Within HSE, the (101) surface plane of mercury cadmium selenide (HgCdSe2) [I-42d] (terminated by half a layer of Se, with Hg, Se and Cd beneath, from the bulk band edges) is found to have an electron affinity of 5.56 eV. The (10-1) surface plane of SrAg2SiSe2S2 [C2] (Se-terminated, with S beneath, from the bulk band edges) was studied in HSE, where its electron affinity equals 3.86 eV. Within r2SCAN+U, the (001) surface of double perovskite Sr2NiTeO6 [C2/m] (ending in half a plane of Ni over O, from the bulk band edges) is found to have an electron affinity of 2.28 eV. The (105) surface plane of silver indium gallium selenide (Ag3InGa2Se6) [I-4] (AgSe-terminated, with Ag beneath, from the bulk band edges) was studied in r2SCAN+rVV10, where its electron affinity equals 4.90 eV. Within HSE, the (10-12) surface plane of calcium magnesium arsenide (CaMg2As2) [P-3m1] (As-terminated, with Mg beneath, from the bulk band edges) is found to have an electron affinity of 2.80 eV. The (40-1) surface plane of Ge2SeS3 [Cm] (S-terminated, with S beneath, from the bulk band edges) was studied in r2SCAN+rVV10, where its electron affinity equals 4.74 eV. Within r²SCAN, the (111) surface plane of manganese scandium sulfide (MnSc2S4) [Fd-3m] (terminated by half a layer of Sc, with Mn and 3 S beneath, from the bulk band edges) is found to have an electron affinity of 3.59 eV. Within r²SCAN, the (111) surface plane of beta-cristobalite SiO2 [Fd-3m] (terminated by half a layer of O, with Si beneath, from the bulk band edges) is found to have an electron affinity of 4.42 eV. Experimentally, SiO2 (phase not stated) has an electron affinity of 0.9 eV. The (100) surface plane of cesium phosphide (CsP7) [Pbcm] (P-terminated, with 2 P beneath, from the bulk band edges) was studied in HSE, where its electron affinity equals 3.08 eV. The (102) surface of berthierite (FeSb2S4) [Pnma] (ending in Sb over S, from the bulk band edges) was studied in r²SCAN, where its electron affinity equals 4.18 eV. Within r²SCAN, the (100) surface plane of dysprosium zirconium sulfide (Dy2ZrS5) [Pnma] (terminated by half a layer of Zr2S2, with 2 S beneath, from the bulk band edges) (remark: 4f levels left out) is found to have an electron affinity of 4.01 eV. Within HSE, the (110) surface plane of zinc vanadium oxide (Zn3V2O8) [Cmce] (O-terminated, with half a layer of O and ZnVO beneath, from the bulk band edges) is found to have an electron affinity of 4.51 eV.